{"compound": "hydroxylated (0001) face of hexagonal La₂O₃ at an areal OH density of 10.0 nm⁻²", "system": "reaction O-H* + Ru(dmbd)(CO)3 → O-Ru(CO)3(dmbd·H)* (Ru(dmbd)(CO)3 = tricarbonyl(2,3-dimethylbutadiene)ruthenium), at a gas pressure of 10 Pa, in a 1.20 nm² simulation cell", "method": "transition-state theory on HSE06-D3(BJ)//r²SCAN+rVV10", "remark": "r2SCAN+rVV10 missed its lab check on sticking probabilities; a lower path may exist; other bonds change too; the slab has a lower form; the surface has many forms, and lower ones may exist; with estimated vibrations", "log10 k_fwd (k_fwd in s⁻¹, adsorbed reactant) at 250 °C": -5.0}
{"compound": "Cu(111) (clean surface)", "system": "reaction [C4H11O3Si]H* + Ru(EtCp)2 → [C4H11O3Si]Ru(EtCp)* + EtCpH (Ru(EtCp)2 = bis(ethylcyclopentadienyl)ruthenium) at a full inhibitor layer of butyltrihydroxysilane (bound by Si(nBu)(OH)3 → SiC4H11O3* + ½ H2; 5.4 per nm²), at a gas pressure of 10 Pa, in a 1.48 nm² simulation cell", "method": "transition-state theory on optB88-vdW//r²SCAN+rVV10", "remark": "not checked against measurements; from a constrained structure, not a true saddle; the reference layer relaxed to a lower form; with estimated vibrations", "log10 k_fwd (k_fwd in s⁻¹, adsorbed reactant) at 250 °C": -48.9}
{"compound": "Ru(0001) (clean surface)", "system": "reaction RuO4 → RuO4* (between the inhibitors) at a full inhibitor layer of ethanethiol (bound by EtSH → C2H5S* + ½ H2; 6.3 per nm²), at a gas pressure of 10 Pa, in a 1.57 nm² simulation cell", "method": "transition-state theory on rev-vdW-DF2//r²SCAN+rVV10", "remark": "not checked against measurements; each molecule is taken to wait as the bound ion; from a constrained structure, not a true saddle; the adsorbed precursor is ionized, so this holds only at about one per cell; the inhibitors move aside, over an unknown barrier; the top may be a constrained point on the way into the layer; with estimated vibrations", "log10 k_fwd (k_fwd in s⁻¹, adsorbed reactant) at 250 °C": 1.4}
{"compound": "bare Rh(111)", "system": "reaction MoO2Cl2 → MoO2Cl* + Cl* at a full inhibitor layer of butanethiol (bound by BuSH → C4H9S* + ½ H2; 7.0 per nm²), less one molecule per cell,, 0.99 nm² cell, gas at 10 Pa", "method": "transition-state theory on optB88-vdW//r²SCAN+rVV10", "remark": "not checked against measurements; its electronic state is in doubt; r2SCAN+rVV10's magnetism here may be an artefact; the reference layer relaxed to a lower form; with estimated vibrations", "log10 k_fwd (k_fwd in s⁻¹, adsorbed reactant) at 400 °C": -2.7}
{"compound": "a-HfO₂ with a surface OH coverage of 6.7 per nm²", "system": "reaction [C5H7O2]* + MoCl5 → Cl* + [C5H7O2]MoCl4* at a full inhibitor layer of acetylacetone (enol) (bound by Hacac + OH* → C5H7O2* + H2O; 3.3 per nm²), at a gas pressure of 10 Pa, in a 1.19 nm² simulation cell", "method": "transition-state theory on optB88-vdW//r²SCAN+rVV10", "remark": "not checked against measurements; an electron may have moved between the precursor and the surface; one patch of a glass that a learned potential made; the adsorbed precursor is ionized, so this holds only at about one per cell; with estimated vibrations", "log10 k_fwd (k_fwd in s⁻¹, adsorbed reactant) at 400 °C": -0.3}
{"compound": "β-Si3N4(0001) with 6.0 OH and 6.0 NH per nm², carrying the product of O-H* + Ru(EtCp)(dmpd) → O-Ru(EtCp)* + Hdmpd", "system": "reaction Ru(EtCp)* + H2 → RuH* + EtCpH, at a gas pressure of 10 Pa, in a 1.50 nm² simulation cell", "method": "transition-state theory on HSE06-D3(BJ)//r²SCAN+rVV10", "remark": "not checked against measurements; a lower path may exist; includes a rearrangement of the surface; the reference surface relaxed to a lower form; the slab has a lower form; with estimated vibrations", "log10 k_fwd (k_fwd in s⁻¹, adsorbed reactant) at 250 °C": -2.5}
{"compound": "bare TiN(100)", "system": "reaction [C6H6N]* + Ru(cymene)(chd) → [C6H6N]Ru(cymene)* + chd (Ru(cymene)(chd) = (1,3-cyclohexadiene)(p-cymene)ruthenium) at a full inhibitor layer of aniline (bound by aniline → C6H6N* + ½ H2; 4.5 per nm²), 1.78 nm² cell, gas at 10 Pa", "method": "transition-state theory on optB88-vdW//r²SCAN+rVV10", "remark": "not checked against measurements; from a constrained structure, not a true saddle; with estimated vibrations", "log10 k_fwd (k_fwd in s⁻¹, adsorbed reactant) at 250 °C": -48.5}
{"compound": "a-Al₂O₃ with a surface OH coverage of 7.2 per nm²", "system": "reaction O-[C8H11O2Si]* + MoCl5 → O-MoCl4* + [C8H11O2Si]Cl at a full inhibitor layer of trimethoxy(phenyl)silane (bound by SiPh(OMe)3 + H* → SiC8H11O2* + CH4O; 1.8 per nm²), less one molecule per cell,, at a gas pressure of 10 Pa, in a 1.11 nm² simulation cell", "method": "transition-state theory on rev-vdW-DF2//r²SCAN+rVV10", "remark": "not checked against measurements; an unconfirmed saddle; one patch of a glass that a learned potential made; the slab has a lower form; with estimated vibrations", "log10 k_fwd (k_fwd in s⁻¹, adsorbed reactant) at 400 °C": 3.7}
{"compound": "Mo native oxide, modeled as a-MoO₃ with 4.1 OH/nm²", "system": "reaction Ru(tmm)(CO)3 → Ru(tmm)(CO)2* + CO (Ru(tmm)(CO)3 = tricarbonyl(trimethylenemethane)ruthenium) at a full inhibitor layer of pyridine (bound by pyridine → C5H4N* + H*; 2.0 per nm²), less one molecule per cell,, at a gas pressure of 10 Pa, in a 1.46 nm² simulation cell", "method": "transition-state theory on HSE06-D3(BJ)//r²SCAN+rVV10", "remark": "not checked against measurements; from a constrained structure, not a true saddle; one patch of a glass that a learned potential made; with estimated vibrations", "log10 k_fwd (k_fwd in s⁻¹, adsorbed reactant) at 250 °C": -4.5}
{"compound": "W(110) (clean surface)", "system": "reaction [C4H9S]* + AlEt3 → Et* + [C4H9S]AlEt2 (AlEt3 = triethylaluminium) at a full inhibitor layer of butanethiol (bound by BuSH → C4H9S* + ½ H2; 6.1 per nm²), less one molecule per cell,, at a gas pressure of 10 Pa, in a 1.48 nm² simulation cell", "method": "transition-state theory on optB88-vdW//r²SCAN+rVV10", "remark": "not checked against measurements; from a constrained structure, not a true saddle; its electronic state is in doubt; the reference layer relaxed to a lower form; with estimated vibrations", "log10 k_fwd (k_fwd in s⁻¹, adsorbed reactant) at 250 °C": -4.0}
{"compound": "a-SiO₂ with a surface OH coverage of 4.1 per nm²", "system": "reaction O-[C10H23Si]* + HfCp(NMe2)3 → O-Hf(C5H5)(NMe2)2* + [C10H23Si]NMe2 (HfCp(NMe2)3 = (cyclopentadienyl)tris(dimethylamido)hafnium) at a full inhibitor layer of (dimethylamino)dimethyl(octyl)silane (bound by SiMe2(nOct)(NMe2) + H* → SiC10H23* + C2H7N; 2.8 per nm²), less one molecule per cell,, at a gas pressure of 10 Pa, in a 1.45 nm² simulation cell", "method": "transition-state theory on ωB97M-V//r²SCAN+rVV10", "remark": "not checked against measurements; one patch of a glass that a learned potential made; the reference layer relaxed to a lower form; the slab has a lower form; with estimated vibrations", "log10 k_fwd (k_fwd in s⁻¹, adsorbed reactant) at 250 °C": -15.8}
{"compound": "Si(100)(2×1) saturated with one NH₂/H pair per dimer (all NH₂ on one side of the row)", "system": "reaction N-H* + HfCl4 → N-HfCl3* + HCl, at a gas pressure of 10 Pa, in a 1.18 nm² simulation cell", "method": "transition-state theory on ωB97M-V//r²SCAN+rVV10", "remark": "r2SCAN+rVV10 missed its lab check on sticking probabilities; with estimated vibrations", "log10 k_fwd (k_fwd in s⁻¹, adsorbed reactant) at 250 °C": -0.1}